{"formula": "Mn2AlPd9", "sg": "P-3m1", "xc": "PBEsol+SOC", "remark": "doubtful: it includes the strain energy of another functional's geometry", "mixing enthalpy with respect to Pm3̄m MnPd₃ and Pm3̄m AlPd₃ [meV per atom]": -2.332}